Within r²SCAN, Ba4Hf3O10 [I4/mmm] is found to have an electron effective mass of 0.51 m_e. fcc Ar was studied in PBEsol, where its electron effective mass equals 0.61 m_e. When it is measured, the electron mass is 0.5 m_e (solid, from Wannier series of Xe impurity, impurity exciton spectra). cubic perovskite MnKCl3 (-3% (111) biaxial strain, out-of-plane dimension fixed) was studied in HISS, where its electron effective mass equals 0.36 m_e. TiLa2SrO6 [#148] (in the SrLa2SnO6 lattice) was studied in LAK, where its electron effective mass equals 2.13 m_e. Within PBEsol, Cd3STe2 [#44] (biaxially strained by -3% in the (001) plane) is found to have an electron effective mass of 0.06 m_e. ZnSr3O4 [#221] was studied in HSE06, where its electron effective mass equals 0.20 m_e. Within LDA, C7H8Cl2O4 [#5] (under 2 GPa) (remark: doubtful) is found to have an electron effective mass of 4.52 m_e. C10H14O4Pt [P-1] was studied in LDA (remark: doubtful), where its electron effective mass equals 2.48 m_e. Pb7STe6 [#12] (biaxially strained by +0.5% in the (001) plane) was studied in PBEsol (remark: doubtful), where its electron effective mass equals 0.17 m_e. Ag4ZnMgSi2S8 [#38] was studied in SOGGA11, where its electron effective mass equals 0.24 m_e. Within PBEsol, W2Mo2SSe7 [P3m1] (+1.5% biaxial strain in the (0001) plane) (remark: doubtful: the gap is so narrow that the bands may be inverted) is found to have an electron effective mass of 0.64 m_e. alpha-N [#205] (+1.5% shear deformation between [001] and [110]) was studied in rev-vdW-DF2, where its electron effective mass equals 1.79 m_e.